Task: estimate the HSE06 result for La3TiSb5 in P63/mcm (-3% uniaxial strain along [11-20]).
Answer: theoretical band gap 0.0 eV

Task: estimate the EV93 result for Bi4Se7S in Cm.
Answer: theoretical band gap 1.0 eV

Task: estimate the r2SCAN+D3(BJ) result for C16H16N2S4 in P-1 (at 4 GPa).
Answer: mean electron effective mass 1.58 m_e

Task: estimate the r2SCAN result for sigma-phase AlTa2.
Answer: volume 17 Å³/atom